First-principles data

1. gaseous ZnH(NHtBu), name: (tert-butylamido)hydridozinc: binary-encounter-Bethe (BEB) theory on Hartree-Fock orbitals with an ωB97M-V threshold (remark: not checked against measurements) total electron-impact ionization cross section at 10 eV 0.348 Å², total electron-impact ionization cross section at 12 eV 0.757 Å², total electron-impact ionization cross section at 15 eV 2.14 Å², total electron-impact ionization cross section at 20 eV 5.53 Å², total electron-impact ionization cross section at 30 eV 10.6 Å², total electron-impact ionization cross section at 50 eV 15.0 Å²
2. gaseous SiCl(SH), name: chloro(sulfanyl)silicon: binary-encounter-Bethe (BEB) theory on Hartree-Fock orbitals with an ωB97M-V threshold (remark: not checked against measurements) total electron-impact ionization cross section at 10 eV 0.116 Å², total electron-impact ionization cross section at 12 eV 0.697 Å², total electron-impact ionization cross section at 15 eV 2.11 Å², total electron-impact ionization cross section at 20 eV 4.76 Å², total electron-impact ionization cross section at 30 eV 7.99 Å², total electron-impact ionization cross section at 50 eV 10.2 Å²
3. gaseous C2H5, name: ethyl radical: binary-encounter-Bethe (BEB) theory on Hartree-Fock orbitals with an ωB97M-V threshold (remark: not checked against measurements) total electron-impact ionization cross section at 10 eV 0.161 Å², total electron-impact ionization cross section at 12 eV 0.358 Å², total electron-impact ionization cross section at 15 eV 0.715 Å², total electron-impact ionization cross section at 20 eV 1.95 Å², total electron-impact ionization cross section at 30 eV 3.85 Å², total electron-impact ionization cross section at 50 eV 5.43 Å²
4. gaseous OsCl3, name: osmium trichloride: binary-encounter-Bethe (BEB) theory on Hartree-Fock orbitals with an ωB97M-V threshold (remark: not checked against measurements; Hartree-Fock's electronic state may differ from DFT's) total electron-impact ionization cross section at 10 eV 0.0312 Å², total electron-impact ionization cross section at 12 eV 0.195 Å², total electron-impact ionization cross section at 15 eV 1.40 Å², total electron-impact ionization cross section at 20 eV 4.63 Å², total electron-impact ionization cross section at 30 eV 9.04 Å², total electron-impact ionization cross section at 50 eV 12.7 Å²
5. gaseous AsBr, name: arsenic monobromide: binary-encounter-Bethe (BEB) theory on Hartree-Fock orbitals with an ωB97M-V threshold (remark: not checked against measurements) total electron-impact ionization cross section at 10 eV 0.307 Å², total electron-impact ionization cross section at 12 eV 0.870 Å², total electron-impact ionization cross section at 15 eV 2.40 Å², total electron-impact ionization cross section at 20 eV 4.51 Å², total electron-impact ionization cross section at 30 eV 6.87 Å², total electron-impact ionization cross section at 50 eV 8.23 Å²
6. gaseous SiPh(OMe), name: methoxo(phenyl)silicon: binary-encounter-Bethe (BEB) theory on Hartree-Fock orbitals with an ωB97M-V threshold (remark: not checked against measurements) total electron-impact ionization cross section at 10 eV 0.764 Å², total electron-impact ionization cross section at 12 eV 1.99 Å², total electron-impact ionization cross section at 15 eV 4.07 Å², total electron-impact ionization cross section at 20 eV 8.08 Å², total electron-impact ionization cross section at 30 eV 14.2 Å², total electron-impact ionization cross section at 50 eV 19.2 Å²
7. gaseous iBu, name: isobutyl radical: binary-encounter-Bethe (BEB) theory on Hartree-Fock orbitals with an ωB97M-V threshold (remark: not checked against measurements) total electron-impact ionization cross section at 10 eV 0.197 Å², total electron-impact ionization cross section at 12 eV 0.402 Å², total electron-impact ionization cross section at 15 eV 1.17 Å², total electron-impact ionization cross section at 20 eV 3.49 Å², total electron-impact ionization cross section at 30 eV 7.10 Å², total electron-impact ionization cross section at 50 eV 10.2 Å²
8. gaseous MgEtCl, name: chloro(ethyl)magnesium: binary-encounter-Bethe (BEB) theory on Hartree-Fock orbitals with an ωB97M-V threshold (remark: not checked against measurements) total electron-impact ionization cross section at 10 eV 0.131 Å², total electron-impact ionization cross section at 12 eV 0.547 Å², total electron-impact ionization cross section at 15 eV 2.10 Å², total electron-impact ionization cross section at 20 eV 5.04 Å², total electron-impact ionization cross section at 30 eV 8.73 Å², total electron-impact ionization cross section at 50 eV 11.4 Å²
9. gaseous Sb(SH)3, name: tris(sulfanyl)antimony: binary-encounter-Bethe (BEB) theory on Hartree-Fock orbitals with an ωB97M-V threshold (remark: not checked against measurements) total electron-impact ionization cross section at 10 eV 0.208 Å², total electron-impact ionization cross section at 12 eV 1.36 Å², total electron-impact ionization cross section at 15 eV 3.89 Å², total electron-impact ionization cross section at 20 eV 8.01 Å², total electron-impact ionization cross section at 30 eV 12.9 Å², total electron-impact ionization cross section at 50 eV 16.0 Å²
10. gaseous ScH(OMe)2, name: hydridodimethoxoscandium: binary-encounter-Bethe (BEB) theory on Hartree-Fock orbitals with an ωB97M-V threshold (remark: not checked against measurements; Hartree-Fock's electronic state may differ from DFT's) total electron-impact ionization cross section at 10 eV 0.107 Å², total electron-impact ionization cross section at 12 eV 0.564 Å², total electron-impact ionization cross section at 15 eV 1.92 Å², total electron-impact ionization cross section at 20 eV 4.44 Å², total electron-impact ionization cross section at 30 eV 8.28 Å², total electron-impact ionization cross section at 50 eV 11.5 Å²
11. gaseous S(NH2)2, name: diamidosulfur: binary-encounter-Bethe (BEB) theory on Hartree-Fock orbitals with an ωB97M-V threshold (remark: not checked against measurements) total electron-impact ionization cross section at 10 eV 0.170 Å², total electron-impact ionization cross section at 12 eV 0.672 Å², total electron-impact ionization cross section at 15 eV 1.72 Å², total electron-impact ionization cross section at 20 eV 3.42 Å², total electron-impact ionization cross section at 30 eV 6.00 Å², total electron-impact ionization cross section at 50 eV 8.16 Å²
12. gaseous ScHEt2, name: diethylhydridoscandium: binary-encounter-Bethe (BEB) theory on Hartree-Fock orbitals with an ωB97M-V threshold (remark: not checked against measurements; Hartree-Fock's electronic state may differ from DFT's) total electron-impact ionization cross section at 10 eV 0.389 Å², total electron-impact ionization cross section at 12 eV 1.36 Å², total electron-impact ionization cross section at 15 eV 3.05 Å², total electron-impact ionization cross section at 20 eV 6.51 Å², total electron-impact ionization cross section at 30 eV 11.3 Å², total electron-impact ionization cross section at 50 eV 15.0 Å²
13. gaseous ZrCpBr3, name: tribromo(cyclopentadienyl)zirconium: binary-encounter-Bethe (BEB) theory on Hartree-Fock orbitals with an ωB97M-V threshold (remark: not checked against measurements; Hartree-Fock's electronic state may differ from DFT's) total electron-impact ionization cross section at 10 eV 0.127 Å², total electron-impact ionization cross section at 12 eV 1.08 Å², total electron-impact ionization cross section at 15 eV 4.80 Å², total electron-impact ionization cross section at 20 eV 10.8 Å², total electron-impact ionization cross section at 30 eV 18.5 Å², total electron-impact ionization cross section at 50 eV 24.4 Å²
14. gaseous SnF2I, name: difluoroiodotin: binary-encounter-Bethe (BEB) theory on Hartree-Fock orbitals with an ωB97M-V threshold (remark: not checked against measurements) total electron-impact ionization cross section at 10 eV 0.0233 Å², total electron-impact ionization cross section at 12 eV 0.440 Å², total electron-impact ionization cross section at 15 eV 1.67 Å², total electron-impact ionization cross section at 20 eV 3.73 Å², total electron-impact ionization cross section at 30 eV 6.71 Å², total electron-impact ionization cross section at 50 eV 9.00 Å²
15. gaseous Co(SiH3)(CO)2, name: dicarbonyl(silyl)cobalt: binary-encounter-Bethe (BEB) theory on Hartree-Fock orbitals with an ωB97M-V threshold (remark: not checked against measurements; its ionization threshold is unsure; Hartree-Fock's electronic state may differ from DFT's; a ground state's spin is unsure) total electron-impact ionization cross section at 10 eV 0.301 Å², total electron-impact ionization cross section at 12 eV 0.835 Å², total electron-impact ionization cross section at 15 eV 2.19 Å², total electron-impact ionization cross section at 20 eV 4.37 Å², total electron-impact ionization cross section at 30 eV 8.11 Å², total electron-impact ionization cross section at 50 eV 11.2 Å²
16. gaseous CH2(SiMe3)2, name: bis(trimethylsilyl)methane: binary-encounter-Bethe (BEB) theory on Hartree-Fock orbitals with an ωB97M-V threshold (remark: not checked against measurements) total electron-impact ionization cross section at 10 eV 0.0544 Å², total electron-impact ionization cross section at 12 eV 0.558 Å², total electron-impact ionization cross section at 15 eV 2.65 Å², total electron-impact ionization cross section at 20 eV 9.03 Å², total electron-impact ionization cross section at 30 eV 18.0 Å², total electron-impact ionization cross section at 50 eV 25.1 Å²
17. gaseous TiOBr, name: bromooxotitanium: binary-encounter-Bethe (BEB) theory on Hartree-Fock orbitals with an ωB97M-V threshold (remark: not checked against measurements; its ionization threshold is unsure; Hartree-Fock's electronic state may differ from DFT's) total electron-impact ionization cross section at 10 eV 0.127 Å², total electron-impact ionization cross section at 12 eV 0.550 Å², total electron-impact ionization cross section at 15 eV 2.05 Å², total electron-impact ionization cross section at 20 eV 4.28 Å², total electron-impact ionization cross section at 30 eV 6.87 Å², total electron-impact ionization cross section at 50 eV 8.76 Å²
18. gaseous SiF2(OH), name: difluoro(hydroxo)silicon: binary-encounter-Bethe (BEB) theory on Hartree-Fock orbitals with an ωB97M-V threshold (remark: not checked against measurements) total electron-impact ionization cross section at 10 eV 0.0280 Å², total electron-impact ionization cross section at 12 eV 0.177 Å², total electron-impact ionization cross section at 15 eV 0.378 Å², total electron-impact ionization cross section at 20 eV 1.02 Å², total electron-impact ionization cross section at 30 eV 2.84 Å², total electron-impact ionization cross section at 50 eV 4.77 Å²
19. gaseous SbMe2(iPr), name: isopropyldimethylantimony: binary-encounter-Bethe (BEB) theory on Hartree-Fock orbitals with an ωB97M-V threshold (remark: not checked against measurements) total electron-impact ionization cross section at 10 eV 0.587 Å², total electron-impact ionization cross section at 12 eV 1.51 Å², total electron-impact ionization cross section at 15 eV 3.26 Å², total electron-impact ionization cross section at 20 eV 7.58 Å², total electron-impact ionization cross section at 30 eV 13.6 Å², total electron-impact ionization cross section at 50 eV 18.1 Å²
20. gaseous Co(SiH3)(CO)4, name: tetracarbonyl(silyl)cobalt: binary-encounter-Bethe (BEB) theory on Hartree-Fock orbitals with an ωB97M-V threshold (remark: not checked against measurements; its ionization threshold is unsure; Hartree-Fock's electronic state may differ from DFT's) total electron-impact ionization cross section at 10 eV 0.219 Å², total electron-impact ionization cross section at 12 eV 0.594 Å², total electron-impact ionization cross section at 15 eV 1.56 Å², total electron-impact ionization cross section at 20 eV 3.74 Å², total electron-impact ionization cross section at 30 eV 8.83 Å², total electron-impact ionization cross section at 50 eV 13.9 Å²
21. gaseous Al(CH2Ph)Cl2, name: (benzyl)dichloroaluminium: binary-encounter-Bethe (BEB) theory on Hartree-Fock orbitals with an ωB97M-V threshold (remark: not checked against measurements) total electron-impact ionization cross section at 10 eV 0.361 Å², total electron-impact ionization cross section at 12 eV 1.10 Å², total electron-impact ionization cross section at 15 eV 3.31 Å², total electron-impact ionization cross section at 20 eV 8.50 Å², total electron-impact ionization cross section at 30 eV 15.9 Å², total electron-impact ionization cross section at 50 eV 22.0 Å²
22. gaseous ZrCl3(StBu), name: (tert-butanethiolato)trichlorozirconium: binary-encounter-Bethe (BEB) theory on Hartree-Fock orbitals with an ωB97M-V threshold (remark: not checked against measurements; Hartree-Fock's electronic state may differ from DFT's) total electron-impact ionization cross section at 10 eV 0.124 Å², total electron-impact ionization cross section at 12 eV 0.611 Å², total electron-impact ionization cross section at 15 eV 2.88 Å², total electron-impact ionization cross section at 20 eV 9.05 Å², total electron-impact ionization cross section at 30 eV 17.6 Å², total electron-impact ionization cross section at 50 eV 24.5 Å²
23. gaseous PMe2(iPr), name: isopropyldimethylphosphine: binary-encounter-Bethe (BEB) theory on Hartree-Fock orbitals with an ωB97M-V threshold (remark: not checked against measurements) total electron-impact ionization cross section at 10 eV 0.453 Å², total electron-impact ionization cross section at 12 eV 1.02 Å², total electron-impact ionization cross section at 15 eV 2.48 Å², total electron-impact ionization cross section at 20 eV 6.42 Å², total electron-impact ionization cross section at 30 eV 12.2 Å², total electron-impact ionization cross section at 50 eV 16.8 Å²
24. gaseous CH3CF=CH2, name: 2-fluoropropene: binary-encounter-Bethe (BEB) theory on Hartree-Fock orbitals with an ωB97M-V threshold (remark: not checked against measurements) total electron-impact ionization cross section at 10 eV 0.0264 Å², total electron-impact ionization cross section at 12 eV 0.301 Å², total electron-impact ionization cross section at 15 eV 0.698 Å², total electron-impact ionization cross section at 20 eV 2.01 Å², total electron-impact ionization cross section at 30 eV 4.50 Å², total electron-impact ionization cross section at 50 eV 6.91 Å²
25. gaseous Ga(OMe), name: methoxogallium: binary-encounter-Bethe (BEB) theory on Hartree-Fock orbitals with an ωB97M-V threshold (remark: not checked against measurements) total electron-impact ionization cross section at 10 eV 0.103 Å², total electron-impact ionization cross section at 12 eV 0.504 Å², total electron-impact ionization cross section at 15 eV 1.39 Å², total electron-impact ionization cross section at 20 eV 2.91 Å², total electron-impact ionization cross section at 30 eV 5.09 Å², total electron-impact ionization cross section at 50 eV 6.99 Å²
26. gaseous GeCl2(NEt2), name: dichloro(diethylamido)germanium: binary-encounter-Bethe (BEB) theory on Hartree-Fock orbitals with an ωB97M-V threshold (remark: not checked against measurements; its ionization threshold is unsure) total electron-impact ionization cross section at 10 eV 0.235 Å², total electron-impact ionization cross section at 12 eV 0.623 Å², total electron-impact ionization cross section at 15 eV 2.46 Å², total electron-impact ionization cross section at 20 eV 7.27 Å², total electron-impact ionization cross section at 30 eV 14.3 Å², total electron-impact ionization cross section at 50 eV 20.2 Å²
27. gaseous Si(vinyl)Cl, name: chloro(vinyl)silicon: binary-encounter-Bethe (BEB) theory on Hartree-Fock orbitals with an ωB97M-V threshold (remark: not checked against measurements) total electron-impact ionization cross section at 10 eV 0.248 Å², total electron-impact ionization cross section at 12 eV 0.844 Å², total electron-impact ionization cross section at 15 eV 2.32 Å², total electron-impact ionization cross section at 20 eV 4.93 Å², total electron-impact ionization cross section at 30 eV 8.44 Å², total electron-impact ionization cross section at 50 eV 11.0 Å²
28. gaseous Mo(OH)4, name: tetrahydroxomolybdenum: binary-encounter-Bethe (BEB) theory on Hartree-Fock orbitals with an ωB97M-V threshold (remark: not checked against measurements; Hartree-Fock's electronic state may differ from DFT's) total electron-impact ionization cross section at 10 eV 0.125 Å², total electron-impact ionization cross section at 12 eV 0.270 Å², total electron-impact ionization cross section at 15 eV 0.805 Å², total electron-impact ionization cross section at 20 eV 2.80 Å², total electron-impact ionization cross section at 30 eV 6.27 Å², total electron-impact ionization cross section at 50 eV 9.57 Å²
29. gaseous Al(iPr)3, name: triisopropylaluminium: binary-encounter-Bethe (BEB) theory on Hartree-Fock orbitals with an ωB97M-V threshold (remark: not checked against measurements) total electron-impact ionization cross section at 10 eV 0.629 Å², total electron-impact ionization cross section at 12 eV 1.43 Å², total electron-impact ionization cross section at 15 eV 3.88 Å², total electron-impact ionization cross section at 20 eV 10.2 Å², total electron-impact ionization cross section at 30 eV 19.4 Å², total electron-impact ionization cross section at 50 eV 26.8 Å²
30. gaseous Rh(SiH3)(CO)3, name: tricarbonyl(silyl)rhodium: binary-encounter-Bethe (BEB) theory on Hartree-Fock orbitals with an ωB97M-V threshold (remark: not checked against measurements; Hartree-Fock's electronic state may differ from DFT's) total electron-impact ionization cross section at 10 eV 0.276 Å², total electron-impact ionization cross section at 12 eV 0.820 Å², total electron-impact ionization cross section at 15 eV 2.45 Å², total electron-impact ionization cross section at 20 eV 5.27 Å², total electron-impact ionization cross section at 30 eV 10.5 Å², total electron-impact ionization cross section at 50 eV 15.2 Å²
31. gaseous WSF3, name: trifluorosulfidotungsten: binary-encounter-Bethe (BEB) theory on Hartree-Fock orbitals with an ωB97M-V threshold (remark: not checked against measurements; Hartree-Fock's electronic state may differ from DFT's) total electron-impact ionization cross section at 10 eV 0.0765 Å², total electron-impact ionization cross section at 12 eV 0.279 Å², total electron-impact ionization cross section at 15 eV 1.10 Å², total electron-impact ionization cross section at 20 eV 2.57 Å², total electron-impact ionization cross section at 30 eV 5.55 Å², total electron-impact ionization cross section at 50 eV 8.35 Å²
32. gaseous 4-CF3C6H4NH2, name: 4-(trifluoromethyl)aniline: binary-encounter-Bethe (BEB) theory on Hartree-Fock orbitals with an ωB97M-V threshold (remark: not checked against measurements) total electron-impact ionization cross section at 10 eV 0.356 Å², total electron-impact ionization cross section at 12 eV 1.04 Å², total electron-impact ionization cross section at 15 eV 2.16 Å², total electron-impact ionization cross section at 20 eV 4.84 Å², total electron-impact ionization cross section at 30 eV 10.2 Å², total electron-impact ionization cross section at 50 eV 15.5 Å²